Simulation summary

| Crystal | Symmetry | Theory | Result |
|---|---|---|---|
| CaCo₂Ga₃ | Cmcm | DFT-r2SCAN | Drude plasma energy ħΩ_p 1.80 eV; rms Fermi velocity ⟨v_F²⟩^(1/2) 1.91 ×10⁵ m/s; interconnect figure of merit ρλ 32.1 ×10⁻¹⁶ Ω m²; min. plasma freq. 1.41 eV; ωp,max 2.37 eV; product of bulk resistivity and mean free path (ρ0λ) along the optimal axis 20.6 ×10⁻¹⁶ Ω m² |
| VF4 | Pmna | r2SCAN+U+rVV10 | ⟨V_Bader⟩(V) 6.6 Å³; ⟨V_Bader⟩(F) 13.5 Å³ |
| Sc₂FeIn₈ | P4/mmm | DFT-r2SCAN | stiffness matrix element C11 113 GPa; stiffness matrix element C12 35.7 GPa; stiffness matrix element C13 46.9 GPa; stiffness matrix element C33 112 GPa; stiffness matrix element C44 25.0 GPa; stiffness matrix element C66 31.8 GPa |
| OsSbSe | P2₁/c | r2SCAN with spin–orbit coupling | spin-splitting energy ΔE (VB) 0.00 meV; spin-splitting parameter α of the valence band 0.00 eV Å; SOC-induced conduction-band spin splitting 0.00 meV; linear spin-splitting coefficient of the conduction band 0.00 eV Å |
| C₁₄H₁₁N₃O₂ | P-1 | r2SCAN+rVV10 | stiffness matrix element C45 0.8 GPa; stiffness matrix element C46 -0.3 GPa; stiffness matrix element C56 2.5 GPa |
| YScS | P3m1 | DFT-r2SCAN | Drude plasma energy ħΩ_p 1.76 eV; rms Fermi velocity ⟨v_F²⟩^(1/2) 2.29 ×10⁵ m/s; interconnect figure of merit ρλ 37.7 ×10⁻¹⁶ Ω m²; min. plasma freq. 1.10 eV; ωp,max 2.01 eV; product of bulk resistivity and mean free path (ρ0λ) along the optimal axis 28.9 ×10⁻¹⁶ Ω m² |
| C₁₀H₁₃N₃O | P-1 | r2SCAN+rVV10 | electron occupation of the 2p subshell per nitrogen atom 3.7; N 2p-band center vs. VBM (occupied states) -4.81 eV |
| Ca₂Pd₃Ga₄Si | P-4m2 | DFT-r2SCAN | R at λ = 450 nm 50 %; R at λ = 550 nm 59 %; R at λ = 633 nm 65 %; R at λ = 650 nm 66 % |